We ran HSE06 on interstitial H2 in a-InGaZnO with In:Ga:Zn = 2:1:3 (averaged over sites adjacent to voids, E_F at the CBM, relative to H2 gas) (remark: a learned potential made the glass; not checked against measurements) and found that its formation energy (charge 0, where H2 stays whole) is 0.33 eV. We ran PBEsol on interstitial-type O defect in an electrode/dielectric/electrode stack of Pt(111) and amorphous SiO2 (2.0 Å from the outermost atomic plane of the electrode at interface 1, 9.9×10¹³ cm⁻²) (remark: one site in one model; not checked against measurements) and found that its formation energy at the electrode's Fermi level (against O2 molecules) is -1.66 eV. We ran optB88-vdW//r²SCAN+rVV10 on tetrakis(dimethylamido)hafnium adsorbed on a full inhibitor layer of diethyl sulfide (bound by Et2S → C2H5S* + C2H5*; 2.5 per nm²) on clean (0001) facet of Ru (surface cell area 1.57 nm²) (remark: not checked against measurements) and found that its molecular adsorption energy (negative if bound) is -1.06 eV. We ran LAK ΔSCF on r²SCAN geometries on an In atom (neighbours O at 2.07, 2.14, 2.16, 2.20, 2.28 and 2.60 Å; nearest metal Ga at 2.88 Å; 3.92 Å from the defect) at an O vacancy (charge +2; the missing O was bonded to 1 In, 1 Ga and 1 Zn; nearest metals Zn at 2.2 Å, Ga at 3.0 Å, Zn at 3.4 Å, In at 3.4 Å and Zn at 3.4 Å) in a-InGaZnO4 (low density, 5.24 g/cc) (remark: not checked against measurements; a learned potential made the glass; the structure isn't a minimum in HSE06; includes a lasting rearrangement of the glass; without the cell's charged background, about 0.2 eV higher per unit of positive charge) and found that its core-level In 3d binding-energy shift (relative to its element's mean in the defect-free film) is 0.39 eV. When the hydrolysis of the Si-Si bond in Si(OH)3-SiH3 (a cluster model of silicon) in aqueous solution (1 further explicit water, in pure water, associative path) is calculated with r²SCAN-D4/SMD//B3LYP-D4 (remark: this method missed its lab check), the Gibbs energy barrier at 25 °C (largest rise from the reactants or any minimum reached first) is 107.4 kJ/mol and the log10 of the Eyring rate per bond in s⁻¹ (25 °C, in pure water) is -6.0. We ran ωB97M-V//ωB97X-D3(BJ) on gaseous RuH2(PF3)2 (name: dihydridobis(trifluorophosphine)ruthenium) and found that its change in the cation's energy on relaxing from the neutral's geometry (the cation is rearranged) is -0.81 eV and its change in the anion's energy on relaxing from the neutral's geometry is -0.93 eV. When an O atom (neighbours Ga at 1.97 Å (which has 5 O), In at 2.09 Å (6 O), In at 2.10 Å (5 O); 3.15 Å from the defect) at an O vacancy (charge +1; the missing O was bonded to 3 In; nearest metals In at 1.9 Å, In at 2.1 Å, In at 2.3 Å, In at 3.4 Å and In at 3.4 Å) in amorphous In-Ga oxide (In:Ga = 2:1) is calculated with HSE06 on r²SCAN geometries (remark: not checked against measurements; a learned potential made the glass; this form is never the stable one in HSE06), the isotropic ¹⁷O hyperfine coupling is -55.6 MHz, the principal ¹⁷O hyperfine value (smallest in size) is -42.0 MHz, the principal ¹⁷O hyperfine value (middle in size) is -42.6 MHz and the principal ¹⁷O hyperfine value (largest in size) is -82.1 MHz. We ran PBEsol + Boltzmann transport with a constant mean free path on cubic Laves phase Al2Lu (after r2SCAN structural relaxation) (remark: the same calculation in r2SCAN missed its lab check) and found that its apparent carrier density from the size of the mean Hall coefficient at 295 K is 2.41 ×10²² cm⁻³ and its Hall mobility at 295 K per nm of mean free path is 1.86 cm²/(V s). When a Ga atom (bonded to 5 O and 1 H; to 4 O without the defect; 1.81 Å from the defect) at interstitial H (charge -1; as H on metal; nearest metals Ga at 1.5 Å, Ga at 1.8 Å, Ga at 3.0 Å, Ga at 3.1 Å and Ga at 3.2 Å) in amorphous Ga-Zn oxide (Ga:Zn = 5:1) is calculated with HSE06 on r²SCAN geometries (remark: such values missed their lab check; a learned potential made the glass; usually not the lowest form at this charge), the quadrupole coupling C_Q of ⁷¹Ga is -11.1 MHz. When an extra Cl atom in amorphous Ti37Al27C36 (in one cell, at the highest saddle of the easiest endless path, with nearby atoms Al 2.35, Al 2.44, Ti 2.46, Ti 2.47, Ti 2.86 Å away) is calculated with r²SCAN (remark: a learned potential made the glass), the Bader charge of Cl is -1.13 e, the rough partial volume of Cl is 19.9 Å³ and the largest displacement of a host atom (one of Al) is 1.38 Å. We ran r²SCAN on the bcc Mo/fcc Ir heterointerface with Mo(110) ∥ Ir(111) as the contact planes (intermixed interface with ~50% of atoms randomly swapped between its two planes, lowest-energy of 3 small models, bottom crystal first, 14:15 matched surface cells, up to 1.1% strain, close-packed rows mutually rotated by 11°) (remark: this method missed its lab check; the mixing is imposed, and needn't be stable) and found that its work of adhesion (between the lower Mo and the upper Ir, including the energy of unmixing) is 5.80 J/m². We ran rev-vdW-DF2 on r²SCAN+rVV10 geometries on the reaction Si-O + HF → Si-F + H-O of one molecule with one Si-O bond in H-free amorphous silicon oxycarbide with 9 at.% C (Si42C10O64 model) (single typical site: bond length 1.61 Å, Si under attack with 4 O neighbors, departing O with 2 Si neighbors and a bond angle of 122°) (remark: not checked against measurements; the glass is a bond-switching model) and found that its energy of the molecule beside the bond before it reacts (relative to the free gas and the empty glass) is -0.38 eV. We ran r²SCAN+rVV10 on rutile TiO2 with 1 Dy for Ti and 1 F for O in 8 formula units (lowest arrangement found, stress-free, space group Cm) (remark: not checked against measurements) and found that its effective coordination number of Dy is 6, its largest displacement of Dy from its ideal site is 0.04 Å, its largest displacement of O from its ideal site is 0.27 Å and its largest displacement of F from its ideal site is 0.06 Å. We ran binary-encounter-Bethe (BEB) theory on Hartree-Fock orbitals with an ωB97M-V threshold on gaseous AlCl(NEtMe) (name: chloro(ethylmethylamido)aluminium) (remark: not checked against measurements) and found that its peak total electron-impact ionization cross section is 16.3 Å² and its electron energy at the peak of the ionization cross section is 70 eV. When an adsorbed rhenium cluster of 5 atoms on single-layer WSe2 (most stable configuration found, no reaction with the surface) is calculated with PBEsol (remark: the same calculation in r2SCAN+rVV10 missed its lab check), the energy per atom relative to the bulk metal is 3.72 eV and the binding energy per atom against free atoms (positive if bound) is 5.06 eV. We ran r²SCAN on an In atom (bonded to 5 O; 3.37 Å from the defect) at an O vacancy holding one H (charge -1; as H on metal; the missing O was bonded to 3 In and 1 Ga; nearest metals In at 1.6 Å, In at 1.7 Å, In at 2.5 Å, In at 3.3 Å and In at 3.4 Å) in In-Ga-Zn oxide (amorphous, 4:1:1 metal atomic ratio) (remark: not checked against measurements; a learned potential made the glass; it may ionize in a larger cell; metals trap two of the electrons, and in HSE06 such forms are almost never as stable as charge +1; without the cell's charged background, about 0.2 eV higher per unit of positive charge; with the core hole its sign may differ) and found that its initial-state In 1s binding-energy shift (relative to its element's mean in the defect-free film) is -0.03 eV and its initial-state In 1s binding-energy shift (relative to the same atom without the defect) is -0.10 eV.